Calculated properties

## an O vacancy holding one H in amorphous In-Ga-Zn oxide (In:Ga:Zn = 1:3:6), charge 0, with H bonded to Ga at 1.55 Å, and 2.40 Å from the nearest O
DFT-r2SCAN results
remark: a learned potential made the glass
H Bader charge: -0.40 e

## am-Ga₂O₃, Ga atom (bonded to 4 O; to 5 O without the defect; 2.65 Å from the defect) at interstitial H (charge +1; as a hydroxyl; nearest metals Ga at 2.4 Å, Ga at 2.6 Å, Ga at 2.6 Å, Ga at 3.1 Å and Ga at 3.4 Å)
HSE06 on r²SCAN geometries results
remark: such values missed their lab check; a learned potential made the glass; includes a lasting rearrangement of the glass
⁷¹Ga quadrupolar coupling constant C_Q: -18.8 MHz

## gas-phase reaction C6H5NH2 + Si(O)(OSiH3)2 → Si(OH)(OSiH3)2(NHC6H5), second reactant: a molecular model of a silanone, which is an Si=O; surface modeled: silica
transition-state theory with Eckart tunneling on PBE0-D3(BJ)//ωB97X-D3(BJ) results
remark: not checked against measurements; in ωB97M-V at 300 °C it's limited by collisions, so only an upper bound; overstated, as the saddle lies below the reactants
base-10 logarithm of the limiting high-pressure rate constant k∞ in cm³ molecule⁻¹ s⁻¹ at 100 °C: -9.5
base-10 logarithm of the limiting high-pressure rate constant k∞ in cm³ molecule⁻¹ s⁻¹ at 200 °C: -9.5
base-10 logarithm of the limiting high-pressure rate constant k∞ in cm³ molecule⁻¹ s⁻¹ at 300 °C: -9.4
base-10 logarithm of the limiting high-pressure rate constant k∞ in cm³ molecule⁻¹ s⁻¹ at 400 °C: -9.5

## Ca-Zr co-doped wurtzite Al₀.₇₅Sc₀.₂₅N with 4.17% Ca and 4.17% Zr on the cation sites, 0 GPa, Al₃₂Sc₁₂Zr₂Ca₂N₄₈ quasirandom supercell, single configuration
DFT-HSE06 results
longitudinal wave velocity along the c axis at constant electric displacement: 8.85 km s⁻¹

## periodic stack of TiO₂ and HfO₂ (100) layers sharing one rutile lattice, 2 and 1 cation planes in turn, stress-free, space group Pnn2, the ideal rutile cell's axes, single domain at 0 K and fixed strain
r²SCAN+rVV10 with PBEsol's Born charges and ε∞ results
remark: this method missed its lab check; the rutile cell can't hold a distortion that may lower it; the cell is polar, so this may be a frozen ferroelectric's response; undoped rutile TiO2 comes out much too soft
out-of-plane dielectric constant between fields of ±1 MV/cm: 50.7
ΔP⊥ at an out-of-plane field of 1 MV/cm: 4.40 μC/cm2
Wst (1 MV/cm, E ⊥ layers): 2.18 J/cm³

## gaseous SnMe(NH2)3⁻, doublet, anion of: triamido(methyl)tin
ωB97X-D3(BJ) results
remark: the ion is at best metastable
lowest Hirshfeld group spin population among the amido ligands: 0.00
highest Hirshfeld spin population of any NH2 group: 0.22

## NbPRh (Pnma), r2SCAN-optimized geometry with lattice parameters b < a < c
HSE06 + Boltzmann transport with a constant mean free path results
remark: not checked against measurements
three-axis average of the transverse orbital MR at a field-mean free path product of 100 T nm: 1.9 %
three-axis average of the transverse orbital MR at a field-mean free path product of 1000 T nm: 55 %
relative resistivity change from orbital motion in a longitudinal magnetic field, averaged over three axes at Bℓ = 100 T nm: 1.4 %
relative resistivity change from orbital motion in a longitudinal magnetic field, averaged over three axes at Bℓ = 1000 T nm: 31 %

## bare Cu(111), one impact of a neutral 15 eV Ar atom, incident along the normal, aimed at a point 0.1 Å from the highest Cu atom, on a line that passes 0.10 Å from Cu at the top and 1.36 Å from Cu 2.1 Å below the top, slab at 0 K, at the moment of the greatest force on the projectile
RPBE on r²SCAN geometries results
remark: not checked against measurements; one trajectory, not a mean
P.E. w.r.t. the resting slab and a non-interacting projectile: 10.97 eV